Simulation summary

* a-Si$_{3}$N$_{4}$ with an areal density of 4.3 per nm² for NH$_{2}$ and 4.3 per nm² for NH, reaction N-H* + Ru(EtCp)(NC4H4) → N-Ru(NC4H4)* + EtCpH (Ru(EtCp)(NC4H4) = (ethylcyclopentadienyl)(pyrrolyl)ruthenium), supercell area 1.16 nm², p$_{gas}$ = 10 Pa: transition-state theory on ωB97M-V//r2SCAN+rVV10 (remark: r2SCAN+rVV10 missed its lab check on sticking probabilities; a structure isn't fully relaxed; its edge-sharing tetrahedra may be unusually reactive; one patch of a glass that a learned potential made; the product can fall back, so it assumes a further step that takes 1 s; the slab has a lower form; with estimated vibrations) log10 of the net rate per site in s⁻¹, ignoring competing reactions (150 °C) -29.0, log10 of the net rate per site in s⁻¹, ignoring competing reactions (250 °C) -25.7, log10 of the net rate per site in s⁻¹, ignoring competing reactions (350 °C) -21.3, log10 of the net rate per site in s⁻¹, ignoring competing reactions (450 °C) -18.1
* wurtzite AlN with In on 12.5% of the cation sites and Gd on 12.5% of the cation sites, stress-free, one quasi-random Al36In6Gd6N48 cell: r2SCAN+rVV10 mean Born effective charge of N (perpendicular to c) -2.68 e, mean Born effective charge of N (along c) -2.83 e
* amorphous oxide of In and Ga in the atomic ratio 1:1, In atom (with a share of the trapped electrons; neighbours O at 2.10, 2.20, 2.23 and 2.45 Å; nearest metal In at 2.93 Å; 1.74 Å from the defect) at an O vacancy holding one H (charge -1; as H on metal; the missing O was bonded to 3 In; nearest metals In at 1.7 Å, In at 1.9 Å, In at 2.4 Å, Ga at 3.4 Å and In at 3.4 Å): HSE06 on r2SCAN geometries (remark: such values missed their lab check, which had only other elements; a learned potential made the glass; metals trap two of the electrons, and in HSE06 such forms are almost never as stable as charge +1) quadrupole coupling C_Q of ¹¹⁵In 314 MHz, field-gradient asymmetry η 0.12
* Hf(NEt2)4 adsorbed on Ru(0001), with a quarter layer of O in hcp hollows (2×2), 0.57 intact molecules per nm²: r2SCAN+rVV10 deformation energy of the surface 0.13 eV, deformation energy of the adsorbate 1.53 eV, interaction energy of the deformed adsorbate and surface -4.80 eV, nonlocal dispersion term of the adsorption energy -1.66 eV
* Ag, after r2SCAN structural relaxation: r2SCAN + spin-orbit coupling ballistic conductance per area (across the (001) plane) 0.855 ×10¹⁵ S/m², ballistic conductance per area (across the (110) plane) 0.907 ×10¹⁵ S/m², ballistic conductance per area (across the (111) plane) 0.865 ×10¹⁵ S/m²
* gas-phase dissociative electron attachment e⁻ + RhMeF → RhF⁻ + CH3: PBE0-D3(BJ)//ωB97X-D3(BJ) (remark: not checked against measurements; a ground state's spin is unsure) thermochemical threshold energy at 0 K 0.93 eV
* Zn$_{2}$AuAg (space group Fm$\bar{3}$m, cubic): r2SCAN + Boltzmann transport with electron-phonon scattering (remark: this method missed its lab check on Hall coefficients for a constant mean free path) ordinary weak-field Hall coefficient at 295 K (negative if electron-like) 0.572 ×10⁻¹⁰ m³/C, phonon-limited Hall mobility at 295 K 8.8 cm²/(V s)
* c-BN, P$_{\mathrm{B}}$, charge state +2, free-carrier scattering neglected, defect concentration 1 × 10²⁰ cm⁻³: PBEsol (partly with r2SCAN force constants) + T-matrix and Boltzmann transport (remark: the same calculation in r2SCAN missed its lab check on dopants that give free carriers; the defect's scattering is probably a little low) reduction of the lattice thermal conductivity at 300 K 40 %, added thermal resistivity at 300 K 0.78 m K/kW